Calculated properties

Experiment gives Tl (P63/mmc) a C44 of 7.2 GPa (α-Tl, hcp). According to AM05, hcp Tl has a C44 of 8.8 GPa. As measured, Na (Im-3m) has a C44 of 4.2 GPa (300 K). According to SCAN, cubic Na (space group #229) has a C44 of 6.4 GPa and a C66 of 6.4 GPa.